First-principles data

Q: What does PBEsol on HSE06 geometries give for Be incorporated on the B sublattice next to a vacant N site in h-boron nitride (space group #194) (at the measured lattice, charge -1, spin 1/2, about C2v symmetry, nucleus: B with 3 N at 1.43 to 1.44 Å, 2.47 Å from the atom with the most spin)?
A: The ¹¹B Fermi contact term A_iso is 3.45 MHz, the b(¹¹B) (A∥ = a + 2b) is 3.80 MHz, the ¹¹B nuclear quadrupole coupling eQV_zz/h is 3.26 MHz and the integrated spin magnetization in the atom's Voronoi volume is 0.052 electrons.